DFT results

| crystal | symmetry | system | method | remark | defect formation enthalpy ΔH_f [eV] |
|---|---|---|---|---|---|
| MgNiIn5 | P4/mmm | neutral In vacancy (11-fold site), 28-atom cell, from the pure elements | PBEsol | - | 0.43 |
| SnGe2Te3 | Cm | neutral Te vacancy (site 1 of 6), 36-atom cell, from the pure elements | HSE06 | doubtful: it includes the strain energy of another functional's geometry | 2.04 |
| Au₈Ag₃In₂ | Cmmm, no. 65 | neutral gold antisite on the silver site (Au_Ag) (12-fold site), 26-atom supercell, referenced to the pure elements | r²SCAN+D4+SOC | doubtful: it includes the strain energy of another functional's geometry | 0.07 |
| La₅CoSn | P4/mmm, no. 123 | neutral tin vacancy (V_Sn), 28-atom supercell, referenced to the pure elements | PBEsol | - | 3.74 |
| cubic antiperovskite Fe₃ZnC | - | neutral carbon vacancy (V_C), 35-atom supercell, referenced to the pure elements | PBEsol | - | 0.37 |
| ordered Mg₀.₂₅Cd₀.₂₅Zn₀.₅O | P2/m, no. 10 | neutral magnesium vacancy (V_Mg), 32-atom supercell, referenced to the pure elements | LDA | doubtful: it includes the strain energy of another functional's geometry | 6.06 |
| Ge5Si2 | Imma | neutral Si vacancy, 28-atom cell, Si-rich | LDA | doubtful: it includes the strain energy of another functional's geometry | 2.22 |
| In₅Bi₂Te | Fmm2, no. 42 | neutral bismuth vacancy (V_Bi), 32-atom supercell, referenced to the pure elements | LDA | doubtful: it includes the strain energy of another functional's geometry | 0.92 |
| Ra₂MgF₆ | I4/mmm, no. 139 | neutral radium vacancy (V_Ra), 45-atom supercell, referenced to the pure elements | LDA | doubtful: it includes the strain energy of another functional's geometry | 13.46 |
| ordered CdS₀.₁₂₅Se₀.₈₇₅ | P3m1, no. 156 | neutral selenium vacancy (V_Se) (site 1 of 7), 48-atom supercell, referenced to the pure elements | r²SCAN | - | 3.12 |
| PbSnSSe | Pm, no. 6 | neutral sulfur vacancy (V_S) (next to 1 Pb and 2 Sn), 32-atom supercell, referenced to the pure elements | r²SCAN+rVV10 | - | 2.62 |
| Mg₂TaPd₉ | P4/mmm, no. 123 | neutral hydrogen interstitial (Hᵢ), 24-atom supercell, referenced to the pure elements | r²SCAN-L | doubtful: it includes the strain energy of another functional's geometry | -0.45 |